cubic NiTaF6 (space group #225), on the lattice of PdTaF6 by r2SCAN+rVV10 -> N(E) within ~0.2 eV of E_F 1.590 states/eV per atom, spin polarization around the Fermi energy -77.72 %, maximum site-projected spin moment 1.110 μ_B
tetragonal MnPt7Si2 (space group #139), -3% uniaxial strain along [001], other dimensions held by PBEsol -> N(E) within ~0.2 eV of E_F 0.426 states/eV per atom, spin polarization around the Fermi energy 11.40 %, maximum site-projected spin moment 3.692 μ_B, elastic strain energy 15.04 meV per atom, longitudinal stress in uniaxial tension (+) or compression (−) -10.88 GPa
monoclinic C16H28CuN2O2 (space group #15), -2.25% biaxial strain in the (100) plane, other dimensions held by PBEsol+DMFT -> maximum dynamically screened moment of a d shell in the paramagnetic state 0.812 μ_B, largest instantaneous d-shell magnetic moment 0.923 μ_B
monoclinic ScBr2I (space group #12) by HSE06+D3 -> theoretical electronic band gap 3.7 eV
trigonal AlIn5As6 (space group #157) by r²SCAN -> theoretical electronic band gap 0.5 eV
hexagonal La2O3 (space group P-3m1), +1.8% shear strain between [11-20] and [1-100] by HSE06 -> ⟨d_NN⟩ 2.424 angstrom, minimum first-shell coordination distance d_min of La 2.355 angstrom, longest La–neighbour distance in the first coordination sphere 2.748 angstrom
orthorhombic AgAlTe2 (space group #38) by LAK (remark: doubtful: it includes the strain energy of another functional's geometry) -> ΔE vs. I-42d order 120.2 meV per atom
cubic SrPtF6 (space group #225), +3% biaxial strain in the (001) plane by HSE06 (remark: doubtful) -> electron effective mass m* 1.62 m_0
tetragonal Sc4Co (space group #87) by PET-OMat-S (machine-learned potential) -> wavenumber of the lowest-lying optical phonon at the Brillouin zone centre (negative if imaginary) 77.79 cm⁻¹
Zn5OTe4 (space group I-4) by PBEsol -> heat of formation -0.5 eV atom⁻¹
3R-LaCuO2, -3% biaxial strain in the (11-20) plane by r²SCAN (remark: doubtful) -> direction-averaged hole mass m_h (harmonic mean) 1.899 m_0
orthorhombic Li2PbO3 (space group #36) by PBEsol (remark: doubtful) -> static dielectric constant 11
Au8In2Bi (space group P-1) by MACE-MPA-0 (machine-learned potential) (remark: doubtful) -> wavenumber of the lowest-lying optical phonon at the Brillouin zone centre (negative if imaginary) 20.45 cm⁻¹
monoclinic Cs4Li3AgTi2Te8 (space group #5), +2% biaxial strain in the (001) plane by PET-OMat-S (machine-learned potential) -> elastic strain energy 2.474 meV per atom, mean biaxial stress (tension positive) 0.524 GPa
orthorhombic Hf2RuPdP2 (space group #40) by MACE-MPA-0 (machine-learned potential) -> polycrystalline shear modulus in the Voigt-Reuss-Hill approximation 26.31 GPa, polycrystalline Young's modulus (Hill) 74.68 GPa, highest Gamma-point phonon wavenumber of the calculated cell 273.6 cm⁻¹, ΔE vs. I-42d order 3.002 meV per atom, Poisson's ratio (Voigt–Reuss–Hill average) 0.419, longitudinal acoustic velocity (polycrystalline average) 4.396 km/s
rhombohedral V3Ru4Zn (space group #166) by r²SCAN -> unit cell dimension a 4.217 angstrom, c lattice constant 20.67 angstrom, density 9.742 g/cm³, ⟨d_NN⟩ 2.544 angstrom
monoclinic K2LiCuPbO4 (space group #8) by MACE-MPA-0 (machine-learned potential) -> polycrystalline shear modulus in the Voigt-Reuss-Hill approximation 13.23 GPa, polycrystalline Young's modulus (Hill) 36.34 GPa, Poisson's ratio (Voigt–Reuss–Hill average) 0.373, longitudinal acoustic velocity (polycrystalline average) 3.600 km/s, speed of sound (shear waves, polycrystal) 1.619 km/s, Debye temperature Θ_D from the average sound velocity 218.8 K
tetragonal BaGaSiF (space group #129) by PET-MAD-S 1.6 (machine-learned potential) -> V/N 22 Å³ per atom
triclinic Ti4NbW3Cu4 (space group #2), at 10 GPa by r²SCAN -> unit cell dimension a 6.222 angstrom, b-axis length 6.226 angstrom, c lattice constant 9.250 angstrom, density 10.73 g/cm³, ⟨d_NN⟩ 2.597 angstrom, minimum first-shell coordination distance d_min of Nb 2.686 angstrom
orthorhombic Cd3GeS3Te (space group #38), on the lattice of Cd3SnS3Te by PBEsol -> reflectance R at λ = 589 nm 40.08 %, real part of the complex refractive index at 589 nm 3.996, optical extinction coefficient at a wavelength of 589 nm 1.311, real part of the complex refractive index at 193 nm 1.287, optical extinction coefficient at a wavelength of 193 nm 1.607
tetragonal Hf5Hg4Al (space group #123) by LDA -> N(E) within ~0.2 eV of E_F 0.777 states/eV per atom
trigonal TaSiGe (space group #151) by rev-vdW-DF2 -> heat of formation -0.3 eV atom⁻¹
orthorhombic CaCd (space group #62) by TPSS (remark: doubtful: it includes the strain energy of another functional's geometry) -> heat of formation -0.3 eV atom⁻¹
Rh7Sn3 (space group C2/m), at 3 GPa by PET-MAD-S 1.6 (machine-learned potential) -> V/N 15 Å³ per atom
monoclinic HfVSeTe3 (space group #6) by PBEsol -> theoretical electronic band gap 0.0 eV
tetragonal Nd2CoO4 (space group #139) by PBEsol (remark: doubtful) -> c lattice constant 12.02 angstrom
orthorhombic LaCN2F (space group #63) by M05-2X -> theoretical electronic band gap 6.7 eV
tetragonal ZrPt6Cu (space group #123) by PET-MAD-S 1.6 (machine-learned potential) -> heat of formation -0.7 eV atom⁻¹
monoclinic C3H9ISn (space group #11), at 4.5 GPa by r2SCAN+D3(BJ) (remark: doubtful: the cells may differ in a second way, such as a distortion that only some of them made, so their differences needn't come from the stated change) -> wavenumber of the lowest-lying optical phonon at the Brillouin zone centre (negative if imaginary) -164.7 cm⁻¹
hexagonal TlRbLa2O4 (space group #187), on the lattice of CsRbLa2O4 by DSH -> theoretical electronic band gap 3.6 eV
tetragonal Nd2FeIrO6 (space group #123) by PBEsol -> V/N 12 Å³ per atom
orthorhombic SrPd2AsP3 (space group #44) by PBEsol+DMFT -> maximum dynamically screened moment of a d shell in the paramagnetic state 0.000 μ_B, largest instantaneous d-shell magnetic moment 0.712 μ_B, quasiparticle mass enhancement factor m*/m_b 1.018